Calculated properties

| Crystal | System | Theory | Remark | 2D electric polarization in the plane of the sheet [pC/m] | Cation effective charge over the full polar displacement [e] |
|---|---|---|---|---|---|
| an SnS-type monolayer of SnTe | at +4% strain along the zigzag axis with the other axis held, relaxed from a polar start | HSE06 on r2SCAN+rVV10 geometries | not checked against measurements; another form is lower than the polar one | 225 | 5.5 |
| monolayer NbOCl2 in the NbOI2 structure | at -2% strain along the halogen-bridged axis with the other axis held, relaxed from a polar start | HSE06 on r2SCAN+rVV10 geometries | not checked against measurements | 145 | 9.6 |
| monolayer GeSe in the SnS structure | under -1% biaxial strain, relaxed from a polar initial structure | r2SCAN+rVV10 | not checked against measurements; the polarization's branch is taken from another method | 499 | 4.9 |